DFT results

| compound | case | method | remark | shortest Co–C interatomic distance across the interface [Å] | shortest Co–Si interatomic distance across the interface [Å] | shortest Si–C interatomic distance across the interface [Å] | shortest Si-Si distance across the interface [Å] |
|---|---|---|---|---|---|---|---|
| coincidence interface of Si-terminated CoSi2(111) with Si-terminated 3C-SiC(111) | 9:13 surface unit cells, twist angle 13.9°, in-plane strain in SiC of 1.5% and 1.5% | r2SCAN | an idealized interface | 3.48 | 2.53 | 2.94 | 2.36 |